With LAK + Boltzmann transport with a constant relaxation time, we obtain for LuNiGa₄ (No. 63) (at the r2SCAN equilibrium geometry, lattice constants ordered a < c < b) (remark: the same calculation in r2SCAN missed its lab check on Hall coefficients for a constant mean free path; so anisotropic that a polycrystal's value can lie far from the mean) an ordinary Hall effect (OHE) coefficient in a weak a-axis magnetic field at 295 K (negative for electrons) of 1.37 ×10⁻¹⁰ m³/C, an ordinary low-field Hall coefficient RH for B ∥ b at 295 K (negative for electrons) of 1.72 ×10⁻¹⁰ m³/C, an ordinary Hall coefficient R0 in the low-field limit (T = 295 K, H ∥ c, negative for electrons) of 0.602 ×10⁻¹⁰ m³/C and a low-field ordinary Hall constant at 295 K, averaged over field directions (positive if hole-like) of 1.23 ×10⁻¹⁰ m³/C.
With harmonic transition-state theory on rev-vdW-DF2, we obtain for the reaction Al(CH3)2* + CuCl* → Al(CH3)2Cl* + Cu* on Cu(111) (remark: this method missed its lab check on barriers; the path may rise further; only an estimate, as no saddle converged) a base-10 logarithm of the per-site reverse rate constant in s⁻¹ at 300 °C and unit coverages of 12.4.